First-principles data

CuMgP (Pnma), neutral missing copper atom, Cu-rich limit
functional: r2SCAN meta-GGA
E$_f$ (unrelaxed): 0.10 eV

GaCs$_6$Sb$_3$ (P2$_1$/m), neutral missing gallium atom, Ga-rich limit
functional: r²SCAN+rVV10
remark: ends as Sb on Ga's site beside a vacancy of Sb
E$_f$ (unrelaxed): 2.87 eV
variation of the total magnetic moment: 1 Bohr magnetons

scandium sulphate (Sc$_2$(SO$_4$)$_3$) (R$\bar{3}$c), neutral missing scandium atom, Sc-rich limit
functional: r2SCAN meta-GGA
E$_f$ (unrelaxed): 16.52 eV
variation of the total magnetic moment: 3 Bohr magnetons

beta1-trinickel silicide, neutral missing silicon atom, Si-rich limit
functional: r2SCAN meta-GGA
E$_f$ (unrelaxed): 3.57 eV

La4NS3Cl3 (P63mc), neutral Cl vacancy, Cl-rich
functional: r2SCAN meta-GGA
E$_f$ (unrelaxed): 4.47 eV
variation of the total magnetic moment: 1 Bohr magnetons

Hf$_3$Ge (P4$_2$/n), neutral missing germanium atom, Ge-rich limit
functional: r2SCAN meta-GGA
E$_f$ (unrelaxed): 4.22 eV

argyrodite-type Ag$_7$AsS$_6$, neutral missing sulfur atom, Wyckoff position 12b (0.13, 0.12, 0.86), in the S-rich limit
functional: r2SCAN meta-GGA
E$_f$ (unrelaxed): 1.36 eV
variation of the total magnetic moment: 0.0 Bohr magnetons

SnGa$_4$Au$_3$La$_2$ (P$\bar{4}$m2), neutral missing gold atom, 2g site at (0, 0.5, 0.62), under Au-rich conditions
functional: r2SCAN meta-GGA
remark: ends as Ga on Au's site beside a vacancy of Ga
E$_f$ (unrelaxed): 2.31 eV

tetradymite-type Sb$_2$Te$_2$Se, neutral missing selenium atom, Se-rich limit
functional: r²SCAN+rVV10
E$_f$ (unrelaxed): 2.16 eV
variation of the total magnetic moment: 0.0 Bohr magnetons

ZrSiS (P4/nmm), neutral Zr vacancy, Zr-rich
functional: r2SCAN meta-GGA
E$_f$ (unrelaxed): 4.75 eV
variation of the total magnetic moment: 0.0 Bohr magnetons

Co$_2$ErSi$_2$ (I4/mmm), neutral missing erbium atom, Er-rich limit
functional: r2SCAN meta-GGA
E$_f$ (unrelaxed): 4.84 eV
change in net magnetisation with 4f moments omitted: 0.0 Bohr magnetons

AlTmB$_4$ (Pbam), neutral missing aluminum atom, Al-rich limit
functional: r2SCAN meta-GGA
E$_f$ (unrelaxed): 1.17 eV

AgMg$_3$Ba$_2$Ge$_4$ (P$\bar{4}$m2), neutral missing germanium atom, Wyckoff 1c, x = 0.5, y = 0.5, z = 0.5, germanium-rich
functional: r2SCAN meta-GGA
E$_f$ (unrelaxed): 0.77 eV
variation of the total magnetic moment: 0.0 Bohr magnetons

PdMgY (P$\bar{6}$2m), neutral missing palladium atom, under Pd-rich growth conditions, 1a site at x = 0, y = 0, z = 0
functional: r2SCAN meta-GGA
E$_f$ (unrelaxed): 2.34 eV
variation of the total magnetic moment: 0.0 Bohr magnetons

Al$_2$ZnGeN$_4$ (I$\bar{4}$2m), neutral missing nitrogen atom, N-rich limit
functional: r2SCAN meta-GGA
E$_f$ (unrelaxed): 4.98 eV
variation of the total magnetic moment: 1 Bohr magnetons

Ca3InP3 (Pnma), neutral P vacancy, site 4c at 0.05 0.25 0.37, P-rich
functional: r2SCAN meta-GGA
E$_f$ (unrelaxed): 2.93 eV

ordered ZnTe$_{0.5}$Se$_{0.5}$ (P$\bar{4}$m2), neutral missing zinc atom, Zn-rich limit
functional: r²SCAN+rVV10
E$_f$ (unrelaxed): 3.08 eV

Bi$_2$Ti (Fddd), neutral missing bismuth atom, 16f (0.12, 0.29, 0.12), under bismuth-rich growth conditions
functional: r2SCAN meta-GGA
E$_f$ (unrelaxed): 1.86 eV
variation of the total magnetic moment: 0.0 Bohr magnetons

ordered W$_{0.5}$Mo$_{0.5}$S$_2$ (Cmm2), neutral missing sulfur atom, Wyckoff position 4e at (0, 0.12, 0.33), S-rich limit
functional: r²SCAN+rVV10
E$_f$ (unrelaxed): 3.32 eV
variation of the total magnetic moment: 0.0 Bohr magnetons

A15 Nb$_3$Te, neutral missing niobium atom, Nb-rich limit
functional: r2SCAN meta-GGA
E$_f$ (unrelaxed): 2.16 eV
variation of the total magnetic moment: 0.0 Bohr magnetons

indium monobismuthide (InBi) (P4/nmm), neutral missing indium atom, In-rich limit
functional: r²SCAN+rVV10
remark: ends as Bi on In's site beside a vacancy of Bi
E$_f$ (unrelaxed): 1.49 eV

cubic scandium sesquioxide, neutral missing scandium atom, under scandium-rich conditions, 24d position at fractional coordinates 0.29, 0, 0.25
functional: r2SCAN meta-GGA
E$_f$ (unrelaxed): 15.40 eV
variation of the total magnetic moment: 1 Bohr magnetons

NiAs-type BiRh, neutral missing rhodium atom, Rh-rich limit
functional: r2SCAN meta-GGA
E$_f$ (unrelaxed): 0.34 eV
variation of the total magnetic moment: 0.0 Bohr magnetons

chalcopyrite CuGaS2 (I-42d), neutral S vacancy, S-rich
functional: r2SCAN meta-GGA
E$_f$ (unrelaxed): 3.95 eV
variation of the total magnetic moment: 0.0 Bohr magnetons